First-principles data

When a Si atom (in Cl3Si; bonded to 3 Cl, and to O of the surface) of reacted SiCl4 (split into Cl3Si (on O) and Cl (on Si)) on dried amorphous SiO2, with strained, exposed Si and 1.4 free OH per nm² (coverage 0.69 per nm²) is calculated with r2SCAN+rVV10 (remark: one small patch, and a learned potential made the glass; the surface is metastable, as it has a lower form; other products may be lower), the shortest Si–Cl bond length is 2.02 Å, the Si-Cl bond length (max) is 2.03 Å, the Si–O(surf) bond length is 1.60 Å and the height along the surface normal, measured from the adsorbate-free slab's topmost heavy atom is 0.5 Å.
We ran r2SCAN+rVV10 on an unsupported 4-cation-layer (111) slab cleaved from ferroelectric o-HfO₂ (Pca21) (polar axis along c, clean surfaces) (remark: not checked against measurements) and found that its bulk energy difference ΔE, parent phase minus monoclinic (P21/c) phase is 44.8 meV per cation and its vacuum level offset ΔE_vac (positive polar face minus negative polar face) is -1.76 eV.
When Ta2B [I4/mcm] is calculated with RPBE//rev-vdW-DF2 (remark: not checked against measurements; has imaginary modes), the Gibbs energy of formation, harmonic approximation, 200 °C is -0.529 eV atom⁻¹, the Gibbs energy of formation, harmonic approximation, 300 °C is -0.527 eV atom⁻¹ and the Gibbs energy of formation, harmonic approximation, 400 °C is -0.525 eV atom⁻¹.
We ran HSE06-D3(BJ)//r2SCAN+rVV10 on the reaction Zn* + F* + Al(CH3)3(g) → Zn(CH3)* + AlF(CH3)2(g) at a top Zn atom (originally bonded to 4 F and 1 O) on fluorinated (101̄0)-oriented wurtzite ZnO, fluorine areal density 11.9×10¹⁴ cm⁻² (surface unit cell of 1.34 nm²) (remark: not checked against measurements; the surface is metastable, as it has a lower form) and found that its reaction energy for uptake of the ligand is -0.60 eV.
When interstitial B in Rh [Fm-3m] (under 1 bar each of B2H6 and H2, if no compound forms) is calculated with r2SCAN+rVV10 on rescaled r2SCAN geometries (remark: the same calculation in r2SCAN missed its lab check on heats of solution; beyond the dilute limit, so only a formal value), the log10 of the boron solubility (atoms per host atom) at 100 °C is 9.3, the log10 of the boron solubility (atoms per host atom) at 400 °C is 7.4 and the log10 of the boron solubility (atoms per host atom) at 800 °C is 6.7.
We ran RPBE//r2SCAN+rVV10 on the removal of one surface atom as W(g) on initially bare W(110), after adsorbing 4.7 H per nm² (0.85 nm² cell) (remark: not checked against measurements; an upper bound) and found that its lowest removal energy found among the sites, with any ligands supplied by the surface is 9.05 eV.
When a Zn atom (bonded to 4 O at 1.93 to 2.13 Å; 4.1 Å from the defect's centre; 3.2 Å into the amorphous InGaZnO4 from the interface) at a Ga vacancy with added H (charge 0; 2.8 Å into the amorphous InGaZnO4 from the interface) in a stack of amorphous SiO2 on amorphous InGaZnO4 is calculated with r2SCAN ΔSCF on HSE06 geometries (remark: atoms' shifts narrowly missed their lab check; one small model of the interface; includes a wider rearrangement of the stack), the core-level shift (CLS) of Zn 2p from its mean binding energy inside the pristine (defect-free) amorphous InGaZnO₄ is 0.39 eV.
We ran rev-vdW-DF2 on the elementary step Mo(cyclo[CCHCHCHCHCH])(C₆H₆)(ads) → Mo(C₆H₆)(ads) + cyclo[CCHCHCHCHCH](ads) on the Mo(111) surface (remark: this method puts whole depositions too far uphill) and found that its reaction energy relative to isolated adsorbed species, without coadsorbate interactions is -0.22 eV.
When nitrogen replacing carbon at the silicon-core 90° Shockley partial basal dislocation in SiC [P6₃mc] (4H polytype, Burgers vector 1/3⟨1-100⟩, line along ⟨11-20⟩, glide plane (0001), core structure: glide set, with the double-period reconstruction, one defect per 12.3 Å of line) is calculated with r²SCAN, the nearest-neighbor distance of N in bulk, q = +1 is 1.91 Å and the Löwdin charge of N in the bulk, charge state +1 is -0.87 e.
When an inhibitor layer of (dimethylamino)trimethylsilane (bound by SiMe3(NMe2) + H* → SiC3H9* + C2H7N) on β-Si₃N₄(0001) with 6.0 OH/nm² and 6.0 NH/nm² (1.50 nm² surface unit cell) is calculated with rev-vdW-DF2//r2SCAN+rVV10 (remark: r2SCAN+rVV10 missed its lab check on layers' densities and losses; the slab has a lower form), the saturation coverage, until sites run out or further molecules gain over 0.5 eV less than the first is 2.0 molecules per nm².
When adsorbed CH₂CN on Co(0001) is calculated with RPBE//rev-vdW-DF2 (remark: the same calculation in rev-vdW-DF2 missed its lab check), the formation energy referenced to gas-phase CH₄, NH₃ and H₂ is 3.74 eV.
We ran r²SCAN on an O atom (bonded to 3 In and 1 Ga; 3.65 Å from the defect) at an O vacancy (charge 0; the missing O was bonded to 1 In and 3 Zn; nearest metals In at 1.6 Å, Zn at 1.8 Å, Zn at 2.2 Å, Zn at 2.6 Å and In at 3.2 Å) in amorphous InGaZnO4 (remark: not checked against measurements; a learned potential made the glass; with the core hole its sign may differ) and found that its initial-state oxygen 1s core-electron binding energy minus its mean value in the film without defects is -0.20 eV and its initial-state ΔBE(O 1s) vs. the same atom without the defect is -0.07 eV.
When the gas-phase DEA reaction InF(OH)₂ + e⁻ → In(OH)₂⁻ + F is calculated with PBE0-D3(BJ)//ωB97X-D3(BJ) (remark: not checked against measurements), the 0 K thermochemical threshold energy is 2.14 eV.
We ran r2SCAN-D4/SMD//B3LYP-D4 with no outer waters on the aqueous conversion of [Bi(NH3)2(H2O)6]³⁺ (dodecahedral, singlet) to [Bi(NH3)2(H2O)5]³⁺ (pentagonal bipyramidal, singlet) (balanced with H2O(l)) (remark: not checked against measurements) and found that its ΔG°(25 °C) is 0.4 kJ mol⁻¹.
We ran ωB97M-V/SMD//B3LYP-D4 on the cleavage of the Si–N bond of the silicon nitride cluster model Si(NHSiH₃)F₂-NHSiH₃ by HF in aqueous solution (with 3 extra explicit water molecules and 1 M etchant, via an associative route other than the lowest route identified) (remark: this method missed its lab check; ωB97M-V's Si-N barriers are far below those from measured etch rates) and found that its ΔG‡ at 25 °C (maximum rise in G from the reactants or any prior minimum) is 40.1 kJ mol⁻¹.
We ran r2SCAN+rVV10 on rescaled PBEsol geometries on the (5 1̄ 1) face of NiAl [Pm3̄m] (unreconstructed, vicinal to Al-ended (100), lowest-energy edge termination in PBEsol at midway chemical potentials, whose least coordinated atom is Al with 7 neighbours, with 1 fewer Al atom per period than the crystal and its terraces would have) (remark: not checked against measurements) and found that its WF is 4.22 eV.
We ran B2GP-PLYP-D3(BJ)//ωB97X-D3(BJ) on the gas-phase dissociation Ta(NMe2)3 → Ta(NMe2)2 + NMe2 (remark: not checked against measurements) and found that its energy required to break the bond at T = 0 K is 3.86 eV.
When a 7-layer stack of WS2 in AbA BcB CaC AbA BcB CaC AbA stacking (sites lettered from the bottom, anions in capitals) is calculated with LDA (remark: not checked against measurements), the interlayer distance between the facing atomic planes of layers 1 and 2 from the bottom is 2.932 Å, the interlayer distance between the facing atomic planes of layers 2 and 3 from the bottom is 2.940 Å, the interlayer distance between the facing atomic planes of layers 3 and 4 from the bottom is 2.943 Å, the interlayer distance between the facing atomic planes of layers 4 and 5 from the bottom is 2.943 Å, the interlayer distance between the facing atomic planes of layers 5 and 6 from the bottom is 2.940 Å and the interlayer distance between the facing atomic planes of layers 6 and 7 from the bottom is 2.933 Å.
When the gas-phase reaction Sn(NMe2)3 → Sn(NMe2)2 + NMe2 is calculated with CCSD(T)//PBE0-D3(BJ) (remark: not checked against measurements), the DH_298 (bond dissociation enthalpy) is 78.2 kJ mol⁻¹.
We ran optB88-vdW//rev-vdW-DF2 on Ta(HF)(NH)F₂ on N-terminated ε-TaN(101̄1) (remark: the same calculation in rev-vdW-DF2 missed its lab check; some starts fell apart, so it may be short-lived) and found that its ΔE_form (ref. Ta(s), HF(g), NH₃(g), H₂(g)) is -6.16 eV.
We ran harmonic transition-state theory on optB88-vdW//rev-vdW-DF2 on the reaction AlH(N(CH3)2)2* → Al(N(CH3)2)2* + H* on Al-terminated θ-CuAl2(001) (remark: the same calculation in rev-vdW-DF2 missed its lab check on barriers) and found that its log10 k_fwd (s⁻¹) at 200 °C is 6.1, its log10 k_fwd (s⁻¹) at 300 °C is 7.5, its log10 k_fwd (s⁻¹) at 400 °C is 8.6, its log10 of the backward rate constant in site⁻¹ s⁻¹ at 300 °C and unit coverages is 9.8 and its log10 of the fraction of gas-phase collisions with the surface that lead to reaction at 300 °C is 0.0.
We ran r2SCAN+rVV10//rev-vdW-DF2 on Al(N(CH₃)₂)2Cl* → Al(N(CH₃)₂)Cl* + N(CH₃)₂* on the Al-terminated Al₃Ti(110) surface (remark: the same calculation in rev-vdW-DF2 missed its lab check) and found that its transition-state energy relative to the adsorbed reactant is 0.92 eV and its saddle-point energy with respect to the gaseous reactant is -2.09 eV.
We ran LDA on polar orthorhombic (Pca21) Hf₀.₅Zr₀.₅O₂ with Ce on 12.5% of the cation sites (film orientation (111), biaxial strain 0%, alloy model: one Hf₁₄Zr₁₄Ce₄O₆₄ SQS, domain state: single, tensor axes: 1 = long axis, 3 = P direction from the fluorite reference) (remark: not checked against measurements) and found that its d33,eff of a clamped film along the film normal is -1.77 pm/V.
When the reaction Al(dmap)(CH3)2* → Al(dmap)(CH3)* + CH3* on Cu(111) (dmap: 1-dimethylamino-2-propoxide) is calculated with harmonic transition-state theory on rev-vdW-DF2 (remark: this method missed its lab check on barriers), the log10 k_fwd (s⁻¹) at 200 °C is 6.3, the log10 k_fwd (s⁻¹) at 300 °C is 7.3, the log10 k_fwd (s⁻¹) at 400 °C is 8.0, the log10 of the backward rate constant in site⁻¹ s⁻¹ at 300 °C and unit coverages is 8.0 and the log10 of the fraction of gas-phase collisions with the surface that lead to reaction at 300 °C is -2.7.
When the isolated neutral Rb–Ag diatomic system (lowest electronic state found, head-on collision, vs. center-of-mass energy) is calculated with scalar-relativistic CCSD(T) (remark: not checked against measurements), the distance of closest approach at 1 eV is 2.136 Å, the distance of closest approach at 3 eV is 1.969 Å, the distance of closest approach at 10 eV is 1.706 Å, the distance of closest approach at 30 eV is 1.442 Å, the distance of closest approach at 100 eV is 1.153 Å and the distance of closest approach at 300 eV is 0.916 Å.
When the gas-phase reaction CH3NC(CH3)NCO → CH3NCCH2 + NHCO is calculated with ωB97M(2)//PBE0-D3(BJ) (remark: not checked against measurements), the enthalpy of reaction at 298 K is 123.5 kJ mol⁻¹.
When the band of the O-H stretch of hydrogen-bonded OH bonded to two Al (the higher in wavenumber of 2 such; one mode per cell) at the reacting site after the step O-H* + Hf(MeCp)2Me(OMe) → O-Hf(MeCp)2(OMe)* + CH4 on hydroxylated α-Al₂O₃(0001) surface with 15.3 bridging OH groups per nm² (1.4 nm² supercell) is calculated with r2SCAN+rVV10 (remark: the product may have lower forms), the average bond length for the stretching mode is 0.964 Å, the longitudinal Cartesian force constant between the bonded atoms is 46.9 eV/Å² and the length of the H···C hydrogen bond is 2.17 Å.
We ran LAK on r2SCAN geometries on an O atom (bonded to 1 In and 2 Ga; 2.86 Å from the defect) at an O vacancy holding one H (charge +1; as H on metal; the missing O was bonded to 1 Ga and 2 Zn; nearest metals Ga at 1.9 Å, Zn at 2.0 Å, Zn at 2.8 Å, Zn at 3.0 Å and Zn at 3.3 Å) in a-InGaZnO (In:Ga:Zn = 2:1:1) (remark: such values missed their lab check; a learned potential made the glass) and found that its ¹⁷O QCC (C_Q) is 5.09 MHz.
We ran PBEsol ΔSCF on r2SCAN+rVV10 geometries on an N atom (in C8H24N4Ta; bonded to 2 C and Ta; N-C 1.45 Å, N-Ta 2.04 Å) of reacted Ta(NMe2)5 (split into C8H24N4Ta (on Al and Ru), C2H5N (on Al and Ru) and H (on Ru)) on bare (110) face of RuAl (1.00 nm⁻² coverage) (remark: not checked against measurements; other products may be lower; the hole is probably overscreened in this small cell; a charge-transfer final state, so the main line may lie higher) and found that its N 1s binding energy plus the adsorbate-free surface's work function, minus the mean 1s binding energy of the inequivalent N atoms bonded to 2 C and Ta in gas-phase Ta(NMe2)5 is 0.23 eV.
We ran transition-state theory on rev-vdW-DF2//r2SCAN+rVV10 on the reaction Ru(cymene)(chd) → Ru(cymene)* + chd* (Ru(cymene)(chd) = (1,3-cyclohexadiene)(p-cymene)ruthenium) at a full inhibitor layer of (dimethylamino)trimethylsilane (bound by SiMe3(NMe2) → SiC5H14N* + ½ H2; 1.9 per nm²), less one molecule per cell, on clean ruthenium (0001) surface (1.57 nm² supercell, gas pressure 10 Pa) (remark: not checked against measurements; a spectator ligand has slipped on or left its metal; an unconfirmed saddle; the product can fall back, so it assumes a further step that takes 1 s; with estimated vibrations) and found that its log10(net TOF / s⁻¹) at 150 °C, without competing reactions is -4.4, its log10(net TOF / s⁻¹) at 250 °C, without competing reactions is -3.4 and its log10(net TOF / s⁻¹) at 350 °C, without competing reactions is -4.1.
When an O atom (bonded to 3 In and 1 Zn; 3.10 Å from the defect) at interstitial H (charge -1; as H on metal; nearest metals In at 1.9 Å, In at 2.2 Å, In at 2.5 Å, In at 2.6 Å and Zn at 3.2 Å) in amorphous In-Ga-Zn oxide (In:Ga:Zn = 4:1:1) is calculated with HSE06 on r2SCAN geometries (remark: such values missed their lab check; a learned potential made the glass; usually not the lowest form at this charge; includes a lasting rearrangement of the glass; the sign means little, as η is near 1), the ¹⁷O QCC (C_Q) is -1.93 MHz.
We ran RPBE//r2SCAN+rVV10 on the etch step CH3Cl(g) → CH3 (on 1 O) + Cl (on 1 W) (CH3Cl breaking its C-Cl bond) on adsorbate-free m-WO₃(001) (surface unit cell of 1.08 nm²) (remark: not checked against measurements) and found that its energy barrier from the adsorbed state is 1.96 eV, its transition state energy with respect to the separated reactants is 2.12 eV, its reverse activation barrier, Ea,rev is 1.38 eV and its max_(i<j) (Ej − Ei) along the reaction path is 2.12 eV.